Within r2SCAN+rVV10, a slab model of the orthorhombic Pca21 HfO₂ (101) surface (free-standing, 8 cation layers) (polar axis [001], HCl-covered surfaces (1 HCl/36 Å² each)) (remark: not checked against measurements; it may have no barrier to the lower form; only metastable) is found to have a spacing between cation layers 7 and 8 (counted from the polarization's positive face) of 1.693 Å. a slab model of the orthorhombic Pca21 Hf₀.₅Zr₀.₅O₂ (011) surface (free-standing, 8 cation layers) (polar axis along c, alternating Hf and Zr planes, 1 H₂O adsorbed per 37 Å² surface cell on each side) was studied in r2SCAN+rVV10 (remark: not checked against measurements; it may have no barrier to the lower form; only metastable), where its spacing between cation layers 7 and 8 (counted from the polarization's positive face) equals 1.579 Å. Within r2SCAN+rVV10, a free-standing (011) slab of monoclinic (P21/c) ZrO₂ with 16 cation layers (clean slab) (remark: not checked against measurements) is found to have a spacing between cation layers 7 and 8 (counted from the surface, mean of both faces) of 1.552 Å and a spacing between cation layers 8 and 9 (counted from the surface, mean of both faces) of 2.148 Å.